* free-standing (111) slab of monoclinic (P21/c) ZrO2 with 6 cation layers, 2 Zr of the outermost cation layer replaced by Gd, with 1 O vacancy, per 49 Å² cell, no adsorbates: LDA on r2SCAN+rVV10 geometries (remark: the same calculation in r2SCAN+rVV10 missed its lab check) E_seg relative to the slab center (negative favors segregation) -0.908 eV per Gd